r²SCAN+rVV10 predicts that PbNd4Te3 (I4/mmm) has a mean atomic volume of 32.2 A^3/atom.

r²SCAN gives a (110)-oriented surface of MgMnN2 (magnesium manganese nitride) (I-42d, No. 122) a WF of 4.29 eV.

r²SCAN gives plumbous oxide (P-43m, No. 215) a calculated bandgap energy of 1.91 eV. In experiments on PbO (litharge (α, tetragonal), P4/nmm), the band gap is 1.9 eV.

r²SCAN predicts that ThSiO4 (Ia-3d) has an E_form of -3.41 eV per atom. In the lab, ThSiO4 (thorite, I41/amd) shows a formation enthalpy of -2117.5 kJ/mol, or -3.6577 eV/atom (298.15 K).

HSE06 gives KGe3As3 (C2/m) a calculated minimum vertical gap between the valence and conduction bands of 1.49 eV.

r²SCAN predicts that Zr5N6 (zirconium nitride) (C2/m, No. 12) has a crystallographic density D_x of 6.33 g cm⁻³, an E_hull (compound itself excluded from the hull) of 28 meV per atom, an atomization energy per atom of 7.03 eV per atom and a DOS at the Fermi level of 0.25 per eV per atom.

r²SCAN predicts that CaPbBi2Te5 (calcium lead bismuth telluride) (P3m1, No. 156) has a crystallographic density D_x of 6.75 g cm⁻³, an E_hull (compound itself excluded from the hull) of 185 meV per atom, an atomization energy per atom of 2.82 eV per atom and a DOS at the Fermi level of 0.15 per eV per atom.

r²SCAN predicts that Hf5CN4 (R-3m, No. 166) has a calculated bandgap energy of 0.00 eV.

r²SCAN gives La2Rh2Al (C2/c) a modulus of elasticity in shear of 19 GPa and a Young's modulus of 53 GPa.

r²SCAN gives a (001)-oriented surface of lithium metastannate (C2/m, No. 12) a surface energy per unit area of 0.76 J/m^2.

r²SCAN+rVV10 gives a (4-30)-oriented surface of Cd2Be3Se4S (P1, No. 1) a surface energy per unit area of 0.54 J/m^2.

r²SCAN gives InHf2S4 (R-3m) a magnetization M of 0.00 μB per atom.